Computed values

- amorphous In-Zn mixed oxide with a molar In-to-Zn ratio of 2:1, In atom (neighbours O at 2.12, 2.20, 2.22, 2.26 and 2.44 Å; H at 1.81 Å; nearest metal Zn at 3.19 Å; 1.8 Å from the defect) at interstitial H (charge -1; as H on metal; nearest metals In at 1.8 Å, Zn at 2.2 Å, Zn at 2.5 Å, In at 2.7 Å and In at 3.0 Å): HSE06 on r2SCAN geometries (remark: such values missed their lab check, which had only other elements; a learned potential made the glass; usually not the lowest form at this charge; includes a lasting rearrangement of the glass) quadrupole coupling C_Q of ¹¹⁵In -318 MHz, field-gradient asymmetry η 0.61
- In-Ga-Zn oxide (amorphous, 3:2:1 metal atomic ratio), In atom (bonded to 6 O; to 5 O without the defect; 3.97 Å from the defect) at an O vacancy (charge 0; the missing O was bonded to 1 In and 2 Ga; nearest metals Ga at 1.5 Å, Ga at 1.7 Å, In at 2.7 Å, Ga at 3.3 Å and Zn at 3.6 Å): LAK on r2SCAN geometries (remark: such values missed their lab check, which had only other elements; a learned potential made the glass) quadrupole coupling C_Q of ¹¹⁵In 230 MHz
- amorphous In-Zn mixed oxide with a molar In-to-Zn ratio of 1:5, In atom (bonded to 5 O; 3.32 Å from the defect) at an O vacancy (charge 0; the missing O was bonded to 4 Zn; nearest metals Zn at 1.6 Å, Zn at 1.8 Å, Zn at 1.8 Å, Zn at 2.2 Å and Zn at 2.7 Å): LAK on r2SCAN geometries (remark: such values missed their lab check, which had only other elements; a learned potential made the glass; it may ionize in a larger cell; the sign means little, as η is near 1) quadrupole coupling C_Q of ¹¹⁵In -147 MHz
- In-Ga-Zn oxide (amorphous, 2:1:2 metal atomic ratio), In atom (bonded to 5 O at 2.03 to 2.24 Å), defect-free, melt-quenched sample 7: HSE06 on r2SCAN geometries (remark: such values missed their lab check, which had only other elements; a learned potential made the glass) quadrupole coupling C_Q of ¹¹⁵In -326 MHz
- amorphous In-Ga oxide (In:Ga = 2:1), In atom (bonded to 6 O at 2.13 to 2.30 Å), defect-free, quenched sample 5: r²SCAN (remark: such values missed their lab check, which had only other elements; a learned potential made the glass) quadrupole coupling C_Q of ¹¹⁵In 183 MHz, field-gradient asymmetry η 0.23
- In-Ga-Zn oxide (amorphous, 3:1:1 metal atomic ratio), In atom (bonded to 5 O; 3.00 Å from the defect) at interstitial H (charge -1; as a hydroxyl; nearest metals Zn at 2.4 Å, Zn at 2.7 Å, In at 2.7 Å, In at 2.9 Å and In at 2.9 Å): r²SCAN (remark: such values missed their lab check, which had only other elements; a learned potential made the glass; metals trap two of the electrons, and in HSE06 such forms are almost never as stable as charge +1; includes a lasting rearrangement of the glass) quadrupole coupling C_Q of ¹¹⁵In 296 MHz, field-gradient asymmetry η 0.65
- amorphous In-Ga-Zn oxide (In:Ga:Zn = 10:1:1), In atom (bonded to 5 O at 2.08 to 2.37 Å), defect-free, quenched sample 7: r²SCAN (remark: such values missed their lab check, which had only other elements; a learned potential made the glass) quadrupole coupling C_Q of ¹¹⁵In 219 MHz, field-gradient asymmetry η 0.45
- amorphous InGaZnO4 cooled from the melt at 270 K/ps, In atom (bonded to 5 O; 2.77 Å from the defect) at an O vacancy with one H 4.0 Å away (charge +1; as H on metal; the missing O was bonded to 1 In and 2 Zn; the metals nearest to the vacant site are Zn at 1.8 Å, In at 2.2 Å, Zn at 2.3 Å, In at 2.8 Å and Ga at 3.1 Å): r²SCAN (remark: such values missed their lab check, which had only other elements; a learned potential made the glass; includes a lasting rearrangement of the glass) quadrupole coupling C_Q of ¹¹⁵In 245 MHz, field-gradient asymmetry η 0.65
- amorphous In-Zn mixed oxide with a molar In-to-Zn ratio of 5:1, In atom (bonded to 5 O at 2.06 to 2.23 Å), defect-free, melt-quenched sample 3: HSE06 on r2SCAN geometries (remark: such values missed their lab check, which had only other elements; a learned potential made the glass) quadrupole coupling C_Q of ¹¹⁵In 301 MHz
- amorphous In-Zn mixed oxide with a molar In-to-Zn ratio of 1:3, In atom (bonded to 5 O; 3.45 Å from the defect) at an O vacancy with one H 2.5 Å away (charge -1; as H on metal; the missing O was bonded to 1 In and 3 Zn; the metals nearest to the vacant site are Zn at 1.5 Å, Zn at 1.7 Å, In at 2.1 Å, Zn at 2.1 Å and Zn at 3.1 Å): HSE06 on r2SCAN geometries (remark: such values missed their lab check, which had only other elements; a learned potential made the glass; it may ionize in a larger cell; metals trap two of the electrons, and in HSE06 such forms are almost never as stable as charge +1) quadrupole coupling C_Q of ¹¹⁵In 210 MHz
- amorphous In2O3 (a-In2O3), In atom (bonded to 6 O at 2.12 to 2.33 Å), defect-free, melt-quenched sample 5: r²SCAN (remark: such values missed their lab check, which had only other elements; a learned potential made the glass) quadrupole coupling C_Q of ¹¹⁵In 120 MHz, field-gradient asymmetry η 0.54
- amorphous In-Ga-Zn oxide (In:Ga:Zn = 4:1:1), In atom (bonded to 5 O at 2.03 to 2.47 Å), defect-free, quenched sample 6: HSE06 on r2SCAN geometries (remark: such values missed their lab check, which had only other elements; a learned potential made the glass) quadrupole coupling C_Q of ¹¹⁵In -425 MHz
- amorphous In-Zn mixed oxide with a molar In-to-Zn ratio of 1:1, In atom (bonded to 5 O at 2.04 to 2.33 Å), defect-free, melt-quenched sample 7: HSE06 on r2SCAN geometries (remark: such values missed their lab check, which had only other elements; a learned potential made the glass) quadrupole coupling C_Q of ¹¹⁵In 250 MHz
- amorphous In-Ga oxide (In:Ga = 3:1), In atom (bonded to 6 O at 2.10 to 2.36 Å) (the 3rd highest in coupling of 3 such), defect-free, quenched sample 8: HSE06 on r2SCAN geometries (remark: such values missed their lab check, which had only other elements; a learned potential made the glass) quadrupole coupling C_Q of ¹¹⁵In -199 MHz
- In-Ga-Zn oxide (amorphous, 2:3:1 metal atomic ratio), In atom (bonded to 6 O; 3.70 Å from the defect) at interstitial H (charge +1; as a hydroxyl; nearest metals Ga at 2.4 Å, Ga at 2.7 Å, Ga at 2.7 Å, Ga at 3.4 Å and In at 3.5 Å): HSE06 on r2SCAN geometries (remark: such values missed their lab check, which had only other elements; a learned potential made the glass) quadrupole coupling C_Q of ¹¹⁵In 178 MHz
- amorphous In-Ga mixed oxide with a molar In-to-Ga ratio of 1:1, In atom (bonded to 5 O at 2.08 to 2.22 Å), defect-free, melt-quenched sample 6: r²SCAN (remark: such values missed their lab check, which had only other elements; a learned potential made the glass) quadrupole coupling C_Q of ¹¹⁵In -114 MHz, field-gradient asymmetry η 0.15
- In-Ga-Zn oxide (amorphous, 1:1:2 metal atomic ratio), In atom (bonded to 6 O; 3.68 Å from the defect) at an O vacancy (charge 0; the missing O was bonded to 1 In, 1 Ga and 2 Zn; nearest metals Ga at 1.6 Å, In at 1.6 Å, Zn at 2.7 Å, Zn at 2.9 Å and Ga at 3.1 Å): HSE06 on r2SCAN geometries (remark: such values missed their lab check, which had only other elements; a learned potential made the glass) quadrupole coupling C_Q of ¹¹⁵In -176 MHz
- amorphous In-Ga-Zn oxide (In:Ga:Zn = 2:1:1), In atom (bonded to 5 O; 3.95 Å from the defect) at an O vacancy (charge +2; the missing O was bonded to 2 Ga and 1 Zn; nearest metals Ga at 1.8 Å, Zn at 1.9 Å, Ga at 2.7 Å, Ga at 2.7 Å and Ga at 3.4 Å): LAK on r2SCAN geometries (remark: such values missed their lab check, which had only other elements; a learned potential made the glass) quadrupole coupling C_Q of ¹¹⁵In -306 MHz
- amorphous In-Ga mixed oxide with a molar In-to-Ga ratio of 1:2, In atom (bonded to 5 O; 1.99 Å from the defect) at an O vacancy (charge +2; the missing O was bonded to 2 In and 2 Ga; nearest metals In at 2.0 Å, Ga at 2.3 Å, Ga at 2.4 Å, In at 2.5 Å and In at 3.5 Å): LAK on r2SCAN geometries (remark: such values missed their lab check, which had only other elements; a learned potential made the glass; the sign means little, as η is near 1) quadrupole coupling C_Q of ¹¹⁵In 230 MHz
- In-Ga-Zn oxide (amorphous, 5:1:3 metal atomic ratio), In atom (bonded to 6 O; 3.48 Å from the defect) at an O vacancy holding one H (charge +1; as H on metal; the missing O was bonded to 1 In, 1 Ga and 1 Zn; nearest metals Ga at 1.7 Å, Zn at 1.8 Å, In at 2.3 Å, Zn at 3.4 Å and In at 3.5 Å): r²SCAN (remark: such values missed their lab check, which had only other elements; a learned potential made the glass) quadrupole coupling C_Q of ¹¹⁵In 113 MHz, field-gradient asymmetry η 0.40
- In-Ga-Zn oxide (amorphous, 1:2:1 metal atomic ratio), In atom (with a share of the trapped electrons; neighbours O at 2.20, 2.31, 2.38 and 2.39 Å; nearest metal Zn at 2.74 Å; 3.99 Å from the defect) at interstitial H (charge -1; as a hydroxyl; nearest metals Zn at 2.5 Å, Ga at 2.5 Å, Ga at 2.6 Å, Zn at 2.9 Å and Ga at 3.1 Å): r²SCAN (remark: such values missed their lab check, which had only other elements; a learned potential made the glass; it may ionize in a larger cell; metals trap two of the electrons, and in HSE06 such forms are almost never as stable as charge +1; includes a lasting rearrangement of the glass; the sign means little, as η is near 1) quadrupole coupling C_Q of ¹¹⁵In 200 MHz, field-gradient asymmetry η 0.98
- amorphous In-Zn mixed oxide with a molar In-to-Zn ratio of 1:2, In atom (neighbours O at 2.10, 2.10, 2.12, 2.23 and 2.24 Å; nearest metal Zn at 2.98 Å; 2.97 Å from the defect) at an O vacancy (charge +2; the missing O was bonded to 2 In and 2 Zn; nearest metals Zn at 2.2 Å, Zn at 2.7 Å, In at 2.8 Å, In at 3.0 Å and Zn at 3.1 Å): LAK on r2SCAN geometries (remark: such values missed their lab check, which had only other elements; a learned potential made the glass) quadrupole coupling C_Q of ¹¹⁵In 311 MHz, field-gradient asymmetry η 0.65